Simulation summary

| Formula | Space group | Method | Work function [eV] |
|---|---|---|---|
| Re2Ta3(001) | I4/mmm | GGA-PBEsol | 4.28 |
| ZnPd2Sr2(013) | Immm | r²SCAN | 2.94 |